Simulation summary

crystal, symmetry, system, measured, theory, calculated energy gap [eV]
ordered Si0.5Ge0.5, #45, +1.2% equibiaxial strain in (001), "Si0.5Ge0.5 (alloy, amorphous): optical gap = 1.45 eV (film, hydrogenated a-Si,Ge:H, about 50 at.% Ge, glow discharge, Tauc plot)", DFT (PBEsol), 0.00